Computed values

Task: estimate the SCAN+rVV10 result for ordered LaTe0.25Se0.75At [Cm, #8].
Answer: hole effective mass mh* harmonically averaged over directions 0.661 m0

Q: What does DFT-PBEsol give for ordered CdSiP1.5Sb0.5 [C2, #5]?
A: The hole effective mass mh* harmonically averaged over directions is 0.184 m0.

Task: estimate the DFT (LDA) result for Sr3Ga2O6 [I4/mmm, #139].
Answer: hole effective mass mh* harmonically averaged over directions 1.064 m0, Hill-averaged shear modulus GH 62.68 GPa, Young's modulus (Voigt–Reuss–Hill average) 163.0 GPa, single-crystal elastic constant C11 200.9 GPa and single-crystal elastic constant C12 151.1 GPa

Task: estimate the r2SCAN+rVV10 result for MgZnHgCl6 [Cm, #8] (remark: doubtful).
Answer: hole effective mass mh* harmonically averaged over directions 1.218 m0

Q: What does DFT-PBEsol give for YScAl2O6 [R-3, #148]?
A: The hole effective mass mh* harmonically averaged over directions is 1.230 m0, the Hill-averaged shear modulus GH is 88.33 GPa, the Young's modulus (Voigt–Reuss–Hill average) is 224.4 GPa, the single-crystal elastic constant C11 is 341.9 GPa, the single-crystal elastic constant C12 is 124.0 GPa and the single-crystal elastic constant C13 is 76.82 GPa.

Q: What does vdW-DF3-opt1 give for ScPO4 [P2/c, #13]?
A: The hole effective mass mh* harmonically averaged over directions is 1.940 m0.

Q: What does DFT-PBEsol give for Sr2Ca2Zn2BiAs3 [Cm, #8] (remark: doubtful: the gap is so narrow that the bands may be inverted)?
A: The hole effective mass mh* harmonically averaged over directions is 0.127 m0.

Task: estimate the DFT-PBEsol result for Al6As5Sb [C222].
Answer: hole effective mass mh* harmonically averaged over directions 0.257 m0, Hill-averaged shear modulus GH 37.09 GPa, Young's modulus (Voigt–Reuss–Hill average) 94.24 GPa, ν_VRH 0.271 and estimated Vickers hardness (empirical correlation) 5.600 GPa